Computed values

r2SCAN+rVV10 run on single Pt atom on freestanding 1H-phase WSe₂ monolayer with both Se atoms removed from each of two neighbouring columns, as adsorbed, periodic sheet model with 77 atoms finished: highest occupied level relative to vacuum on the atom side = -5.22 eV, E_LUMO − E_vac (atom side) = -4.46 eV